First-principles data

Formula, Symmetry, Case, Theory, Remark, Result
intermetallic MgAg6Al, P4/mmm, "neutral Al vacancy, 32-atom host supercell, chemical potentials taken from the elemental phases", GGA-PBEsol, -, energy of formation 1.35 eV
L12 Pt3Sn, Pm-3m, "substitutional Si on the Sn site, 25% Si-doped", rMS-RPBEl, -, density of states within about 0.4 eV of the Fermi energy 0.305 states/eV per atom
intermetallic Ta3V5Mo4Os4, P-43m, -, SevenNet-l3i5 (machine-learned potential), -, transverse elastic wave velocity in the polycrystal 1.911 km/s; Debye temperature from elastic wave velocities 261.1 K
PbZn3SSe3, Pmm2, -, BLYP, -, formation energy per atom -0.74 eV atom⁻¹
Sc2Ga4AlInO12, C2, -, HSE, -, computed electronic band gap 4.48 eV
Au2Ag5Al, Pbam, "neutral Au vacancy, 32-atom cell, from the pure elements", HSE, doubtful: it includes the strain energy of another functional's geometry, energy of formation 0.97 eV
CoSeBr, Pmmn, "neutral Co vacancy, 24 atoms per supercell", PBEsol+DMFT, -, max. long-lived d moment (PM state) 0.313 Bohr magnetons; largest unscreened (instantaneous) d-shell local moment 1.415 Bohr magnetons
beta-PbO2, P42/mnm, "(001) surface, 6.8 Å film", r²SCAN, -, surface energy γ 1.26 J/m^2
CaGe2As2, R-3m, "atomically thin sheet, 3 monolayers", MS-PBEl, -, density of states within about 0.2 eV of the Fermi energy 0.045 states/eV per atom
orthorhombic LaTiO3, Pnma, "(100) surface, 8.4 Å film", r²SCAN, -, density of states within about 0.2 eV of the Fermi energy 0.511 states/eV per atom
Cs4Ca2Cl4I3Br, Amm2, -, GGA-PBEsol, -, electron effective mass m* 0.34 m_e
InAlO3, Pnma, "(100) surface, 7.9 Å film", HISS+SOC, -, ionisation energy 8.30 eV
intermetallic IrPt, I41/amd, "(001) surface, 11.6 Å thick film", HSE, -, computed electronic band gap 0.00 eV
Zr3NbPd2, -, "(110) film, about 10 Å thick ({110} on the underlying cubic axes), with Ni for the outermost Pd", GGA-PBEsol, -, density of states within about 0.2 eV of the Fermi energy 1.335 states/eV per atom
zinc cadmium mercury telluride (ZnCd2HgTe4), P-42m, -, vdW-DF-C09, doubtful: it includes the strain energy of another functional's geometry, formation energy per atom -0.19 eV atom⁻¹
intermetallic YGaAl2, P4/mmm, -, r²SCAN, -, density of states within about 0.4 eV of the Fermi energy 0.317 states/eV per atom
Ba5Mg, P4/mmm, "(110) surface, 12.3 Å film", AM05, -, WF 0.61 eV
yttrium aluminum antimonide (Y6AlSb2), P-62m, "(10-10) surface, 21.2 Å thick film", r²SCAN, -, density of states within about 0.2 eV of the Fermi energy 1.198 states/eV per atom
wadsleyite (Mg2SiO4), Imma, "Zn substituting for Si, 1 in 4", r²SCAN, -, cell spin magnetic moment 2 Bohr magnetons; maximum spin magnetic moment on a single atom 0.437 Bohr magnetons
MgPbF6, R-3, -, DD-RSH-CAM, -, computed energy separation between the highest filled and lowest empty states 9.314 eV
Cs2CrF6, Fm-3m, "(110) surface, 6.3 Å film", N12-SX, -, maximum spin magnetic moment on a single atom 1.808 Bohr magnetons
TiN3Cl3, P-1, -, GW (G₀W₀@r²SCAN), -, computed max. energy gap near EF 4.375 eV; computed energy separation between the highest filled and lowest empty states 4.375 eV
intermetallic V8Ru, I4/mmm, "(110) surface, 12.6 Å thick film", r²SCAN+SOC, -, surface energy γ 2.95 J/m^2
C40 CrSi2, P6222, "Mn substituting for Si, 1 in 18", r²SCAN, -, cell spin magnetic moment 4.976 Bohr magnetons; maximum spin magnetic moment on a single atom 3.321 Bohr magnetons